Task: estimate the RPBE//rev-vdW-DF2 result for HCOO adsorbed on Mo(110) precovered with 1.1 PhMe per nm² (1.75 nm² cell) (remark: the same calculation in rev-vdW-DF2 missed its lab check on clean surfaces; the clean surface's cell may differ in width).
Answer: ΔE_ads relative to the clean surface (positive = weaker adsorption) -0.03 eV

Q: What does optB88-vdW//rev-vdW-DF2 give for adsorbed CH₃CH(CH₃)OH on Ru(0001) bearing 0.6 preadsorbed 4-isopropyltoluene (p-cymene) molecules per nm² (1.59 nm² cell, cymene: p-cymene) (remark: the same calculation in rev-vdW-DF2 missed its lab check on clean surfaces; the clean surface's cell may differ in width)?
A: The ΔE_ads relative to the clean surface (positive = weaker adsorption) is 0.03 eV.

Q: What does r²SCAN+rVV10//rev-vdW-DF2 give for RhCl(PF3)2 adsorbed on Rh(211) precovered with 7.9 O per nm² (1.78 nm² cell) (remark: the same calculation in rev-vdW-DF2 missed its lab check on clean surfaces; the surface itself rearranges; the layer rearranges into a higher form than its reference, and a lower one may exist; it may split as it lands; a bond is so stretched that an adsorbate may be little more than its pieces; an adsorbed state may be short-lived; the slab's lower magnetic state isn't used)?
A: The ΔE_ads relative to the clean surface (positive = weaker adsorption) is 1.63 eV.